Simulation summary

compound & symmetry & theory & density of electronic states g(E) within roughly 0.2 eV on either side of the Fermi level [states/eV per atom] \\
\hline
SrIn4 & I4/mmm & DFT (PBE) & 0.287 \\